First-principles data

We ran PBE on TaSbO5 (Cmmm) (at 20 GPa) and found that its a is 7.487 Å, its cell length b is 8.061 Å, its cell parameter along the c axis is 7.432 Å, its D$_{calc}$ is 5.666 g/cm³ and its average nearest-neighbor distance ⟨d$_{NN}$⟩ is 1.848 Å.

We ran PBE on GeBi2Se2Te2 (I-4m2) (at 4 GPa) and found that its a is 5.901 Å, its cell parameter along the c axis is 11.81 Å, its D$_{calc}$ is 7.299 g/cm³, its average nearest-neighbor distance ⟨d$_{NN}$⟩ is 2.905 Å, its shortest center-to-vertex distance in the Se coordination polyhedron is 2.949 Å and its maximum first-shell bond length around selenium is 2.951 Å.

When LiCuAg$_6$O$_4$ (C2) (-1% biaxial strain in the (010) plane) is calculated with PBE, the a is 8.461 Å and the cell parameter along the c axis is 5.786 Å.

We ran PBE on MgZnSiGeO$_6$ (R3) and found that its a is 4.910 Å, its cell parameter along the c axis is 13.90 Å, its D$_{calc}$ is 4.915 g/cm³, its average nearest-neighbor distance ⟨d$_{NN}$⟩ is 1.864 Å, its shortest center-to-vertex distance in the Ge coordination polyhedron is 1.879 Å and its maximum first-shell bond length around germanium is 1.971 Å.

We ran PBEsol on barium iron niobate (P4/mmm) (-1.5% biaxial strain in the (001) plane) (remark: not the ground state) and found that its a is 3.931 Å, its cell parameter along the c axis is 8.371 Å, its D$_{calc}$ is 6.667 g/cm³, its average nearest-neighbor distance ⟨d$_{NN}$⟩ is 2.123 Å, its shortest center-to-vertex distance in the Fe coordination polyhedron is 1.966 Å and its maximum first-shell bond length around iron is 2.217 Å.

We ran PBEsol on ordered Mg$_{0.5}$Zn$_{0.5}$O (R3m) (at 8 GPa) and found that its a is 3.179 Å, its cell parameter along the c axis is 15.41 Å, its D$_{calc}$ is 4.495 g/cm³, its average nearest-neighbor distance ⟨d$_{NN}$⟩ is 1.934 Å, its shortest center-to-vertex distance in the Mg coordination polyhedron is 1.929 Å and its maximum first-shell bond length around magnesium is 1.939 Å.

We ran PBEsol on Cd$_2$Zn$_3$S$_4$Se (R3m) and found that its a is 3.945 Å, its cell parameter along the c axis is 48.88 Å, its D$_{calc}$ is 4.750 g/cm³ and its average nearest-neighbor distance ⟨d$_{NN}$⟩ is 2.379 Å.

When NbW$_3$S$_8$ (Pmm2) (at 8 GPa) is calculated with r2SCAN+D3(BJ), the a is 3.148 Å, the cell length b is 11.48 Å, the cell parameter along the c axis is 5.458 Å, the D$_{calc}$ is 7.583 g/cm³, the average nearest-neighbor distance ⟨d$_{NN}$⟩ is 2.388 Å and the mean bond length between the Nb site and its 6 nearest neighbours is 2.416 Å.